Computed values

amorphous-phase HfF4, ligand transfer F* + BBr3 → Br* + BFBr2, which hands Br to a top Hf atom (originally bonded to 6 F), A = 1.39 nm² per surface cell by r2SCAN+rVV10 (remark: one site of one small amorphous model) → length of the new Br-Hf bond in the product 2.46 Å
ordered Ga0.5Al0.5Sb in P-4m2, #115, Cr atom occupying a Ga lattice site (CrGa), alloy with ordered site occupancies by r2SCAN+rVV10 → Bader charge of the Cr atom (defect charge 0) 0.79 e, Bader charge of the Cr atom (defect charge -1) 0.73 e, Bader charge of the Cr atom (defect charge -2) 0.60 e
(0001) surface of β-Si3N4 covered with NH2 (6.0 nm⁻²) and NH (6.0 nm⁻²), reaction N-H* + ZrCp(NMe2)3 → N-Zr(NMe2)3* + CpH (first ligand exchange), lateral cell size 1.50 nm² by HSE06-D3(BJ)//r2SCAN+rVV10 (remark: r2SCAN+rVV10 missed its lab check on barriers; a higher saddle may lie on the way) → activation barrier (from the adsorbed state) 2.06 eV, transition-state energy (relative to the separated reactants) 1.19 eV, reverse barrier (from the adsorbed products) 1.03 eV, overall barrier (largest rise from any state to a later one, desorption included) 2.06 eV
Ni in Fm-3m, in tension along [111], other stresses relaxed by DFT-PBEsol → Young's modulus (at small strain) 371 GPa
OH-terminated m-ZrO2(-111) (4.5 bridging OH nm⁻²), N atom (in C10H31N5Ta; bonded to H, 2 C and Ta; donating an H bond to O) of reacted Ta(NMe2)5 (turned into C10H31N5Ta (with H from the slab, on O)), adsorption density 0.75 nm⁻² by r2SCAN ΔSCF on r2SCAN+rVV10 geometries (remark: its lab check passed, but had no case like this; other products may be lower) → core-level N 1s binding energy (from the vacuum level of the adsorbate-free surface, calibrated to one measured line) 404.21 eV
amorphous mixed oxide of indium, gallium and zinc in the atomic proportions 1:3:6, Zn atom (bonded to 4 O; 3.16 Å from the defect) at an O vacancy with one H 2.5 Å away (charge -1; as H on metal; the missing O was bonded to 1 Ga and 2 Zn; the metals nearest to the vacant site are Zn at 1.3 Å, Ga at 1.7 Å, Ga at 2.8 Å, Zn at 2.9 Å and Zn at 3.4 Å) by HSE06 on r2SCAN geometries (remark: such values missed their lab check; a learned potential made the glass; metals trap two of the electrons, and in HSE06 such forms are almost never as stable as charge +1) → quadrupole coupling C_Q of ⁶⁷Zn -20.4 MHz
amorphous In-Ga-Zn oxide (In:Ga:Zn = 2:3:1), O atom (bonded to 2 Ga; 3.08 Å from the defect) at an O vacancy (charge +2; the missing O was bonded to 2 In, 1 Ga and 1 Zn; nearest metals In at 2.3 Å, Zn at 2.3 Å, In at 2.9 Å, Ga at 2.9 Å and Ga at 3.4 Å) by DFT-r2SCAN (remark: not checked against measurements; a learned potential made the glass; without the cell's charged background, about 0.2 eV higher per unit of positive charge; with the core hole its sign may differ) → initial-state O 1s binding-energy shift (relative to its element's mean in the defect-free film) -0.86 eV, initial-state O 1s binding-energy shift (relative to the same atom without the defect) -0.23 eV
bare GaN(10-10), reaction WF6 → WF5* + F* (dissociative adsorption), 0.99 nm² cell by r2SCAN+rVV10 (remark: the saddle covers only a later part of the step) → Bader charge of the reacting Ga atom at the transition state 1.78 e, Bader charge of the reacting N atom at the transition state -1.55 e, Bader charge of the reacting W atom at the transition state 3.29 e, Bader charge of the reacting F atom at the transition state -0.74 e
a single Ag adatom on bare RuAl(110) by transition-state theory on r2SCAN+rVV10 with rev-vdW-DF2's prefactor (remark: this method missed its lab check on barriers; the program warned about an electronic state; the slab's magnetism may be an artefact) → rate per path of hopping in the easiest direction (25 °C) 1.2e+08 s⁻¹, rate per path of hopping in the easiest direction (100 °C) 6.8e+08 s⁻¹, rate per path of hopping in the easiest direction (250 °C) 5e+09 s⁻¹, rate per path of hopping in the easiest direction (400 °C) 1.5e+10 s⁻¹
amorphous Si44O66 (SiOₓ, x = 1.5), reaction Si-Si + HCl → Si-Cl + H-Si of one molecule with one Si-Si bond, at one 2.3 Å bond selected for low transition-state energy, attacked Si coordinated by 2 O and 2 Si, leaving Si by 3 O and 1 Si, its other bonds at 107°, 108° and 116° to the breaking bond by r2SCAN+rVV10 (remark: the glass is a bond-switching model; other bonds change too) → zero-point correction to the transition-state energy (relative to the free gas and the empty glass) 0.00 eV
In2O3 (amorphous), O atom (bonded to 3 In; 3.49 Å from the defect) at interstitial H (charge -1; as a hydroxyl; nearest metals In at 2.7 Å, In at 2.8 Å, In at 2.9 Å, In at 3.2 Å and In at 3.7 Å) by LAK on r2SCAN geometries (remark: such values missed their lab check; a learned potential made the glass; metals trap two of the electrons, and in HSE06 such forms are almost never as stable as charge +1) → quadrupole coupling C_Q of ¹⁷O 4.50 MHz
diamond cubic Si in Fd-3m, interstitial Mg, charge +1, spin 1/2, about Td symmetry, nucleus: Si with 4 Si at 2.34 to 2.35 Å, 4.84 Å from the atom with the most spin, mean of 4 alike by DFT-HSE06 (remark: probably depends on the cell's size; sensitive to the k-mesh; the isotropic part lacks core polarization) → principal ²⁹Si hyperfine value (smallest in size) -60.3 MHz, principal ²⁹Si hyperfine value (middle in size) -60.3 MHz, principal ²⁹Si hyperfine value (largest in size) -66.8 MHz
amorphous mixed oxide of indium, gallium and zinc in the atomic proportions 10:1:1, In atom (bonded to 5 O; 2.94 Å from the defect) at an O vacancy (charge +2; the missing O was bonded to 3 In and 1 Zn; nearest metals In at 2.0 Å, Zn at 2.2 Å, In at 2.2 Å, In at 2.9 Å and Zn at 3.1 Å) by LAK on r2SCAN geometries (remark: such values missed their lab check, which had only other elements; a learned potential made the glass; includes a lasting rearrangement of the glass) → quadrupole coupling C_Q of ¹¹⁵In -195 MHz
rhodium silicide (RhSi) in Pnma, #62, Ag diffusion by exchange with a vacancy, substitutional on the Rh site, paired with a Rh vacancy, b < a < c setting, chemical potentials limited by the elemental phases or spontaneous vacancy formation, competing compounds neglected by PBEsol on r2SCAN geometries (remark: the same calculation in r2SCAN missed its lab check; an upper bound; diffusion in real samples may be far faster) → activation energy of diffusion with equilibrium vacancies (Rh-rich) 5.62 eV, activation energy of diffusion with equilibrium vacancies (Si-rich) 3.85 eV
model 2 of an amorphous SiO2 film on amorphous InGaZnO4, In atom (bonded to 1 N at 2.07 Å and 4 O at 2.12 to 2.21 Å; bonded to the added N; 1.2 Å into the amorphous InGaZnO4 from the interface) at an O vacancy with 2 N in place of 2 O beside it (charge 0; 2.6 Å into the amorphous InGaZnO4 from the interface) in a stack by HSE06 ΔSCF (remark: atoms' shifts narrowly missed their lab check; one small model of the interface; includes a wider rearrangement of the stack; atoms move off their sites) → core-level In 3d binding-energy shift (relative to the same atom without the defect) -0.35 eV
cassiterite (tin dioxide), vanadium atom occupying a Sn lattice site, ground-state configuration in each charge state by DFT-r2SCAN (remark: not checked against measurements) → lowest principal value of the elastic dipole (positive if it expands the crystal) (charge +1, Fermi level at the valence band top) -14.6 eV, middle principal value of the elastic dipole (positive if it expands the crystal) (charge +1, Fermi level at the valence band top) -12.5 eV, highest principal value of the elastic dipole (positive if it expands the crystal) (charge +1, Fermi level at the valence band top) -7.3 eV